DFT results

## SnSe2 (tin selenide), two-dimensional crystal, 2L, θ = 0°, Se aligned over a deeper Se atom
PBE+D3(BJ) results
lattice constant a: 3.834 Å
mean distance to the nearest neighbour: 2.730 Å
height between the outermost atoms: 9.205 Å
spacing of the two layers' centres: 6.009 Å

## CoNiCu [P3m1]
GGA-PBE results
lattice constant a: 2.503 Å
lattice constant c: 6.211 Å
density: 8.925 g/cm³
mean distance to the nearest neighbour: 2.473 Å
mean distance from Cu to its 12 nearest neighbours: 2.531 Å

## SnSb2Te4, two-dimensional crystal, bilayer, 180° twist, Te on top of Te
rev-vdW-DF2 results
lattice constant a: 4.334 Å
mean distance to the nearest neighbour: 3.073 Å
height between the outermost atoms: 26.23 Å
spacing of the two layers' centres: 15.06 Å